{"formula": "Ba₂InGaO₅", "sg": "No. 8", "case": "+1% biaxial strain parallel to (001)", "xc": "HSE06", "theoretical lowest direct bandgap [eV]": 3.638}
{"formula": "Mg3ZnSe3Te", "sg": "Pmm2", "case": "on the lattice of Cd3ZnSe3Te", "xc": "PBEsol", "theoretical lowest direct bandgap [eV]": 1.407}